Simulation summary

amorphous In-Ga-Zn oxide (In:Ga:Zn = 2:1:1), 12 O atoms (those within 4 Å of the defect) at interstitial H (charge -1; as H on metal; nearest metals Zn at 1.6 Å, In at 1.8 Å, In at 3.2 Å, In at 3.4 Å and Ga at 3.5 Å) by r2SCAN meta-GGA (remark: not checked against measurements; a learned potential made the glass; usually not the lowest form at this charge; includes a lasting rearrangement of the glass; without the cell's charged background, about 0.2 eV higher per unit of positive charge) => mean initial-state O 1s core-level shift (CLS) in binding energy vs. the same atoms without the defect -0.04 eV
amorphous In-Ga-Zn oxide (In:Ga:Zn = 5:1:6), 12 O atoms (those within 4 Å of the defect) at an O vacancy (charge 0; the missing O was bonded to 1 In and 3 Zn; nearest metals In at 1.5 Å, Zn at 1.5 Å, Zn at 2.4 Å, Zn at 2.9 Å and In at 3.5 Å) by r2SCAN meta-GGA (remark: not checked against measurements; a learned potential made the glass; it may ionize in a larger cell) => mean initial-state O 1s core-level shift (CLS) in binding energy vs. the same atoms without the defect 0.09 eV
HfO2 on gallium-terminated (001) GaAs, model's 12 O atoms bonded to two Hf and one Ga in the amorphous HfO2 in a stack by PBEsol on HSE06 geometries (remark: atoms' shifts narrowly missed their lab check; one small model of the interface) => average initial-state O 1s core-level shift relative to the mean binding energy inside the amorphous HfO2 0.33 eV, minimum initial-state O 1s core-level shift relative to the mean line inside the amorphous HfO2 -0.32 eV, maximum initial-state O 1s core-level shift relative to the mean line inside the amorphous HfO2 0.61 eV
amorphous ternary oxide containing gallium and zinc in a mole ratio of 1 to 2, 14 non-hydroxyl O atoms (those within 4 Å of the defect) at interstitial H (charge -1; as a hydroxyl; nearest metals Zn at 2.5 Å, Zn at 2.7 Å, Zn at 2.8 Å, Ga at 2.9 Å and Ga at 3.0 Å) by r2SCAN meta-GGA (remark: not checked against measurements; a learned potential made the glass; it may ionize in a larger cell; metals trap two of the electrons, and in HSE06 such forms are almost never as stable as charge +1; without the cell's charged background, about 0.2 eV higher per unit of positive charge) => mean initial-state O 1s core-level shift (CLS) in binding energy vs. the same atoms without the defect -0.08 eV
amorphous InGaZnO4 with a low mass density of 5.53 g cm⁻³, 96 O atoms, quenched sample no. 2, free of defects by r2SCAN meta-GGA (remark: not checked against measurements; a learned potential made the glass) => average initial-state O 1s binding energy shift of the 4 atoms bonded to 2 In and 1 Zn, relative to the average over all O atoms -0.27 eV, average initial-state O 1s binding energy shift of the 6 atoms bonded to 2 In and 2 Zn, relative to the average over all O atoms -0.06 eV, average initial-state O 1s binding energy shift of the 4 atoms bonded to 3 In and 1 Zn, relative to the average over all O atoms -0.12 eV, average initial-state O 1s binding energy shift of the 5 atoms bonded to 1 In and 2 Ga, relative to the average over all O atoms 0.24 eV, initial-state ⟨ΔEB⟩ for O 1s (6 sites coordinated by 1 In, 2 Ga and 1 Zn, relative to ⟨EB⟩ of all O sites) 0.17 eV, initial-state ⟨ΔEB⟩ for O 1s (13 sites coordinated by 1 In, 1 Ga and 1 Zn, relative to ⟨EB⟩ of all O sites) -0.10 eV
a-HfO2/a-SiO2 MIM structure (TiN(001) electrodes, added O dose of 1.7 × 10¹⁴ atoms/cm²), model's 5 O atoms bonded to two Hf in the amorphous HfO2 in a stack by PBEsol on r2SCAN geometries (remark: atoms' shifts narrowly missed their lab check; one small model of the interface; the shift's zero is unsure by a few tenths of an eV) => average initial-state contribution to the O 1s binding-energy shift, measured from the mean line 3 to 5.5 Å into the amorphous HfO2 from the metal -0.24 eV, minimum initial-state ΔEB(O 1s) relative to the mean EB at 3–5.5 Å from the metal in amorphous HfO2 -0.46 eV, O 1s ΔBE (initial state, max) vs. the a-HfO2 average at 3–5.5 Å from the metal 0.38 eV
amorphous In-Ga-Zn-O (In:Ga:Zn = 1:4:1), 13 O atoms (those within 4 Å of the defect) at an O vacancy holding one H (charge -1; as H on metal; the missing O was bonded to 3 Ga; nearest metals Ga at 1.5 Å, Ga at 1.6 Å, Ga at 2.1 Å, Ga at 2.7 Å and Ga at 3.4 Å) by r2SCAN meta-GGA (remark: not checked against measurements; a learned potential made the glass; metals trap two of the electrons, and in HSE06 such forms are almost never as stable as charge +1; without the cell's charged background, about 0.2 eV higher per unit of positive charge) => mean initial-state O 1s core-level shift (CLS) in binding energy vs. the same atoms without the defect -0.22 eV
amorphous ternary oxide containing indium and zinc in a mole ratio of 5 to 1, 11 O atoms (those within 4 Å of the defect) at an O vacancy (charge +2; the missing O was bonded to 2 In and 1 Zn; nearest metals In at 1.9 Å, Zn at 2.0 Å, In at 2.2 Å, In at 3.0 Å and In at 3.2 Å) by r2SCAN meta-GGA (remark: not checked against measurements; a learned potential made the glass; the structure isn't a minimum in HSE06; without the cell's charged background, about 0.2 eV higher per unit of positive charge) => mean initial-state O 1s core-level shift (CLS) in binding energy vs. the same atoms without the defect 0.13 eV
amorphous La2O3 film on amorphous HfO2, model's 16 O atoms bonded to three Hf and one La in the amorphous HfO2 in a stack by PBEsol on HSE06 geometries (remark: atoms' shifts narrowly missed their lab check; one small model of the interface; includes this model's interface dipole) => average initial-state O 1s core-level shift relative to the mean binding energy inside the amorphous La2O3 0.92 eV, minimum initial-state O 1s core-level shift relative to the mean line inside the amorphous La2O3 0.53 eV, maximum initial-state O 1s core-level shift relative to the mean line inside the amorphous La2O3 1.52 eV
amorphous In-Ga-Zn-O (In:Ga:Zn = 1:1:4), 12 non-hydroxyl O atoms (those within 4 Å of the defect) at interstitial H (charge +1; as a hydroxyl; nearest metals Zn at 2.4 Å, Zn at 2.4 Å, Zn at 2.5 Å, Zn at 2.7 Å and Zn at 2.8 Å) by r2SCAN meta-GGA (remark: not checked against measurements; a learned potential made the glass; without the cell's charged background, about 0.2 eV higher per unit of positive charge) => mean initial-state O 1s core-level shift (CLS) in binding energy vs. the same atoms without the defect 0.01 eV
amorphous HfO2 film on amorphous In3GaZn2O8, model's 3 O atoms bonded to four In in the amorphous In3GaZn2O8 in a stack by PBEsol on HSE06 geometries (remark: atoms' shifts narrowly missed their lab check; one small model of the interface) => average initial-state O 1s core-level shift relative to the mean binding energy inside the amorphous In3GaZn2O8 0.31 eV, minimum initial-state O 1s core-level shift relative to the mean line inside the amorphous In3GaZn2O8 -0.01 eV, maximum initial-state O 1s core-level shift relative to the mean line inside the amorphous In3GaZn2O8 0.73 eV
amorphous In-Ga-Zn-O (In:Ga:Zn = 5:1:3), 11 non-hydroxyl O atoms (those within 4 Å of the defect) at interstitial H (charge +1; as a hydroxyl; nearest metals In at 2.5 Å, In at 2.5 Å, In at 3.0 Å, In at 3.0 Å and In at 3.0 Å) by r2SCAN meta-GGA (remark: not checked against measurements; a learned potential made the glass; without the cell's charged background, about 0.2 eV higher per unit of positive charge) => mean initial-state O 1s core-level shift (CLS) in binding energy vs. the same atoms without the defect 0.04 eV
amorphous ternary oxide containing gallium and zinc in a mole ratio of 1 to 1, 10 O atoms (those within 4 Å of the defect) at an O vacancy (charge 0; the missing O was bonded to 2 Ga and 2 Zn; nearest metals Ga at 1.4 Å, Ga at 1.6 Å, Zn at 2.3 Å, Zn at 2.8 Å and Zn at 2.9 Å) by r2SCAN meta-GGA (remark: not checked against measurements; a learned potential made the glass) => mean initial-state O 1s core-level shift (CLS) in binding energy vs. the same atoms without the defect 0.02 eV
Al2O3 on gallium-terminated (001) GaAs, model's 2 O atoms bonded to one Al and one Ga in the amorphous Al2O3 in a stack by PBEsol on HSE06 geometries (remark: atoms' shifts narrowly missed their lab check; one small model of the interface) => average initial-state O 1s core-level shift relative to the mean binding energy inside the amorphous Al2O3 -1.28 eV, minimum initial-state O 1s core-level shift relative to the mean line inside the amorphous Al2O3 -1.36 eV, maximum initial-state O 1s core-level shift relative to the mean line inside the amorphous Al2O3 -1.20 eV
amorphous In-Ga-Zn oxide (In:Ga:Zn = 4:1:1), 10 O atoms (those within 4 Å of the defect) at an O vacancy (charge 0; the missing O was bonded to 3 In; nearest metals In at 1.5 Å, In at 1.9 Å, In at 2.9 Å, In at 3.5 Å and In at 3.7 Å) by r2SCAN meta-GGA (remark: not checked against measurements; a learned potential made the glass; the structure isn't a minimum in HSE06) => mean initial-state O 1s core-level shift (CLS) in binding energy vs. the same atoms without the defect 0.00 eV
amorphous Al2O3 between Mo(110) electrodes, model's 70 O atoms bonded to three Al in the amorphous Al2O3 in a stack by PBEsol on r2SCAN geometries (remark: atoms' shifts narrowly missed their lab check; one small model of the interface; the stack has a lower, rebuilt form; the shift's zero is unsure by a few tenths of an eV) => average initial-state contribution to the O 1s binding-energy shift, measured from the mean line 3 to 5.5 Å into the amorphous Al2O3 from the metal -0.08 eV, minimum initial-state ΔEB(O 1s) relative to the mean EB at 3–5.5 Å from the metal in amorphous Al2O3 -1.10 eV, O 1s ΔBE (initial state, max) vs. the a-Al2O3 average at 3–5.5 Å from the metal 0.91 eV
β-phase Ga2O3(-201) with an amorphous Al2O3 overlayer, model's 20 O atoms bonded to four Ga in the β-Ga2O3 in a stack by PBEsol on HSE06 geometries (remark: atoms' shifts narrowly missed their lab check; one small model of the interface; the glass has partly ordered) => mean initial-state O 1s binding-energy shift (relative to the mean line inside the β-Ga2O3) 0.25 eV, lowest initial-state O 1s binding-energy shift (relative to the mean line inside the β-Ga2O3) -0.03 eV, highest initial-state O 1s binding-energy shift (relative to the mean line inside the β-Ga2O3) 0.45 eV
amorphous In-Zn oxide (In:Zn = 1:5), 10 non-hydroxyl O atoms (those within 4 Å of the defect) at interstitial H (charge -1; as a hydroxyl; nearest metals Zn at 2.4 Å, Zn at 2.5 Å, In at 2.6 Å, Zn at 2.7 Å and In at 2.9 Å) by r2SCAN meta-GGA (remark: not checked against measurements; a learned potential made the glass; it may ionize in a larger cell; metals trap two of the electrons, and in HSE06 such forms are almost never as stable as charge +1; without the cell's charged background, about 0.2 eV higher per unit of positive charge) => mean initial-state O 1s core-level shift (CLS) in binding energy vs. the same atoms without the defect -0.02 eV
Al2O3 on 4H-SiC(0001), model's 4 O atoms bonded to one Al and one Si in the amorphous Al2O3 in a stack by PBEsol on HSE06 geometries (remark: atoms' shifts narrowly missed their lab check; one small model of the interface) => average initial-state O 1s core-level shift relative to the mean binding energy inside the amorphous Al2O3 -1.09 eV, minimum initial-state O 1s core-level shift relative to the mean line inside the amorphous Al2O3 -1.50 eV, maximum initial-state O 1s core-level shift relative to the mean line inside the amorphous Al2O3 -0.57 eV
TaN(001)/amorphous HfO2/TaN(001) with an excess of 4.8 O atoms nm⁻², model's 18 O atoms bonded to two Hf and one Ta in the amorphous HfO2 in a stack by PBEsol on r2SCAN geometries (remark: atoms' shifts narrowly missed their lab check; one small model of the interface; the stack has a lower, rebuilt form; the shift's zero is unsure by a few tenths of an eV) => average initial-state contribution to the O 1s binding-energy shift, measured from the mean line 3 to 5.5 Å into the amorphous HfO2 from the metal 0.05 eV, minimum initial-state ΔEB(O 1s) relative to the mean EB at 3–5.5 Å from the metal in amorphous HfO2 -0.28 eV, O 1s ΔBE (initial state, max) vs. the a-HfO2 average at 3–5.5 Å from the metal 0.48 eV
amorphous ternary oxide containing indium and gallium in a mole ratio of 1 to 2, 11 O atoms (those within 4 Å of the defect) at an O vacancy (charge 0; the missing O was bonded to 4 Ga; nearest metals Ga at 1.8 Å, Ga at 2.1 Å, Ga at 2.3 Å, Ga at 2.3 Å and Ga at 3.2 Å) by r2SCAN meta-GGA (remark: not checked against measurements; a learned potential made the glass) => mean initial-state O 1s core-level shift (CLS) in binding energy vs. the same atoms without the defect 0.11 eV
amorphous In-Ga-Zn-O (In:Ga:Zn = 1:3:6), 10 non-hydroxyl O atoms (those within 4 Å of the defect) at interstitial H (charge -1; as a hydroxyl; nearest metals Zn at 2.5 Å, Zn at 2.6 Å, In at 2.7 Å, Ga at 3.0 Å and Zn at 3.0 Å) by r2SCAN meta-GGA (remark: not checked against measurements; a learned potential made the glass; it may ionize in a larger cell; metals trap two of the electrons, and in HSE06 such forms are almost never as stable as charge +1; includes a lasting rearrangement of the glass; without the cell's charged background, about 0.2 eV higher per unit of positive charge) => mean initial-state O 1s core-level shift (CLS) in binding energy vs. the same atoms without the defect -0.16 eV
amorphous SiO2 film on amorphous InGaZnO4, model's 2 O atoms bonded to three In and one Zn in the amorphous InGaZnO4 in a stack by PBEsol on HSE06 geometries (remark: atoms' shifts narrowly missed their lab check; one small model of the interface) => average initial-state O 1s core-level shift relative to the mean binding energy inside the amorphous InGaZnO4 0.02 eV, minimum initial-state O 1s core-level shift relative to the mean line inside the amorphous InGaZnO4 -0.02 eV, maximum initial-state O 1s core-level shift relative to the mean line inside the amorphous InGaZnO4 0.06 eV
amorphous In-Ga-Zn-O (In:Ga:Zn = 2:1:3), 12 O atoms (those within 4 Å of the defect) at interstitial H (charge -1; as H on metal; nearest metals Zn at 1.6 Å, Zn at 1.9 Å, Zn at 2.8 Å, Zn at 3.0 Å and In at 3.1 Å) by r2SCAN meta-GGA (remark: not checked against measurements; a learned potential made the glass; the structure isn't a minimum in HSE06; usually not the lowest form at this charge; without the cell's charged background, about 0.2 eV higher per unit of positive charge) => mean initial-state O 1s core-level shift (CLS) in binding energy vs. the same atoms without the defect -0.04 eV